Computed values

Q: What does r2SCAN+rVV10 give for the reaction SbH2* → SbH* + H* (decomposition of an adsorbed fragment; the group's H moves to a surface Si atom that is three or more bonds from its site, and its Sb atom bonds to a surface Si atom that is bonded to its site) at the two atoms of one dimer (Si-SbH2 and Si-H) on otherwise clean Si(001)-2×1 (2.36 nm² cell) (remark: a bare dimer is flat rather than buckled in some state)?
A: The length of the new H-Si bond in the product is 1.49 Å and the length of the new Sb-Si bond in the product is 2.60 Å.